{"compound": "ordered W₀.₇₅Mo₀.₂₅S₂", "space_group": "P6̄m2, no. 187", "system": "under 6 GPa", "method": "PBE+D3(BJ)", "directionally averaged hole effective mass (harmonic mean) [m0]": 0.520}
{"compound": "WZrSi2O8", "space_group": "Pm", "method": "CHGNet 0.3.0 (machine-learned potential)", "lowest q = 0 optical phonon frequency ν_opt (minus sign if imaginary) [cm-1]": 88.71}
{"compound": "YbGeP₂", "space_group": "P3m1, no. 156", "method": "PBEsol", "remark": "doubtful: the cell's symmetry or starting geometry may have kept it from a lower structure", "V/N [Å³/atom]": 23.7}
{"compound": "Hf2Ti2S7Se", "space_group": "Cm", "method": "PET-MAD-S 1.6 (machine-learned potential)", "remark": "without LO-TO splitting", "top zone-centre optical mode [cm-1]": 362}
{"compound": "HfCoPdSi₂", "space_group": "Cmme, no. 67", "method": "PET-OMat-S (machine-learned potential)", "V/N [Å³/atom]": 14.6}
{"compound": "SnGe₃HfSiN₈", "space_group": "Pm, no. 6", "system": "+0.75% axial strain in the [100] direction", "method": "PBE", "a [Å]": 8.235, "unit cell dimension b [Å]": 3.192, "c lattice constant [Å]": 8.391, "theoretical density [g cm⁻³]": 5.638, "average nearest-neighbor distance [Å]": 1.864, "shortest bond length from Ge to its first coordination sphere [Å]": 1.851}
{"compound": "zinc-blende CdSe", "space_group": "F-43m", "system": "+0.75% biaxial strain in the (111) plane", "method": "PET-OMat-S (machine-learned potential)", "remark": "without LO-TO splitting", "top zone-centre optical mode [cm-1]": 153, "expt.": "unstrained CdSe (zincblende, F-43m): zone-centre TO phonon 169 cm⁻¹ (300 K)"}
{"compound": "SnP₂", "space_group": "P2₁/m, no. 11", "method": "LDA", "GH [GPa]": 23.88, "E_Hill [GPa]": 58.73}